Calculated properties

LaAgAl4 (C2/m) was studied in DFT (r2SCAN), where its D(EF) equals 0.32 per eV per atom.
Within r²SCAN+rVV10, Be₂BiCsBr₈ (No. 148) is found to have a ΔHf of -1.19 eV atom⁻¹.
Na₆Po₂O (No. 164) was studied in r²SCAN + spin-orbit coupling, where its r2SCAN Eg w/ SOC equals 0.90 eV.
Within r²SCAN+U, Cu₂CeRbF₈ (No. 97) is found to have a rubidium 4p occupation number per atom of 6.0, an occupied Rb 4p band center relative to the valence band maximum of -9.86 eV, a cerium 5d occupation number per atom of 1.0, an occupied Ce 5d band center relative to the valence band maximum of -5.94 eV, a cerium 4f occupation number per atom of 1.1 and an occupied Ce 4f band center relative to the valence band maximum of -0.61 eV.
Within DFT (r2SCAN), CoSc₃Ge₂ (No. 62) is found to have a D(EF) of 0.43 per eV per atom.
Within DFT (r2SCAN), Al₂Cu₃Pd₃ (No. 47) is found to have a shortest Cu–Cu bond length of 2.58 Å, a minimum Pd–Al interatomic distance of 2.60 Å and a minimum Pd–Cu interatomic distance of 2.61 Å.
rock-salt ytterbium(II) telluride was studied in r²SCAN+rVV10, where its D(EF) equals 0.44 per eV per atom.
Within DFT (r2SCAN), FrBi(SO4)2 (R-3) is found to have an effective mass of holes in the a–b plane of 9.7 m_0 and a hole mass parallel to the c-axis of 11 m_0.
Sn₂Ga₃RuY₃ (No. 189) was studied in DFT (r2SCAN), where its Re εr at 633 nm wavelength equals 11 and its imaginary part of the relative permittivity at 633 nm equals 17.
FeSeS (No. 31) was studied in hybrid DFT (HSE06), where its computed lowest direct bandgap equals 2.30 eV and its bandgap calculated with spin–orbit coupling (SOC) equals 1.85 eV.
U₂CaCs₂O₇ (No. 139) was studied in r²SCAN+U, where its minimum U–O interatomic distance equals 2.00 Å, its minimum Ca–O interatomic distance equals 2.82 Å and its minimum Cs–O interatomic distance equals 3.11 Å.
Np₂AcRb₃O₉ (No. 164) was studied in DFT (r2SCAN), where its ΔHf equals -2.92 eV atom⁻¹.
AuAg₂IrBa₈ (No. 10) was studied in DFT (r2SCAN), where its elastic shear modulus equals 7.0 GPa, its elastic modulus (E) equals 18.4 GPa, its Poisson's ratio equals 0.31, its density equals 4.87 g/cm^3, its bulk modulus (K) equals 15.8 GPa and its universal anisotropy index A^U equals 0.80.
Within DFT (r2SCAN), AgCa (No. 63) (remark: metallic, and in good metals electrons carry most of the heat) is found to have an electronic thermal conductivity from the Wiedemann–Franz law at 300 K of 67 W/mK, a K/μ of 2.61, a P-wave velocity VP of 3.56 km s⁻¹, a transverse wave speed cT of 1.79 km s⁻¹, an average speed of sound of 2.01 km s⁻¹, a TD of 200 K and a minimum lattice thermal conductivity κ_min of 0.44 W/mK.
Within r²SCAN+rVV10, BaRhBiSb (Cmcm) is found to have a 5d-projected local density of states at the Fermi level per eV per barium atom of 0.27, a 4d-projected local density of states at the Fermi level per eV per rhodium atom of 0.66, a 6s-projected local density of states at the Fermi level per eV per bismuth atom of 0.063, a 6p-projected local density of states at the Fermi level per eV per bismuth atom of 0.37, a 5s-projected local density of states at the Fermi level per eV per antimony atom of 0.024 and a 5p-projected local density of states at the Fermi level per eV per antimony atom of 0.38.
AlOsTaMg (No. 216) was studied in DFT (r2SCAN), where its density of states effective mass for electrons equals 0.80 m_0, its 300 K effective density of conduction-band states NC equals 1.8e+19 cm⁻³, its gap to the next-higher conduction band equals 1.18 eV, its hole effective mass equals 0.57 m_0, its hole DOS effective mass equals 2.5 m_0 and its Nv at 300 K equals 9.7e+19 cm⁻³.